DFT results

Compound & Symmetry & Functional & Energy relative to the composition-weighted average of SnGe$_{2}$SiO$_{8}$ and SnPb$_{2}$SiO$_{8}$ in their P2 forms [meV per atom] \\
\hline
SnPbGeSiO$_{8}$ & P2 & DFT (PBEsol) & 51.93 \\